{"compound": "CuAc2P2O", "space_group": "C2/m, #12", "method": "r²SCAN", "CBM effective mass [mₑ]": 0.39}
{"compound": "MgHf2C", "space_group": "R-3m", "method": "r²SCAN", "shortest Hf–C distance [Å]": 2.26, "shortest Mg–Hf distance [Å]": 3.25}